Calculated properties

At the PET-MAD-S 1.6 (machine-learned potential) level, α-Sn (space group Fd-3m) shows a ΔE with respect to the β-tin structure of -132.8 meV atom⁻¹.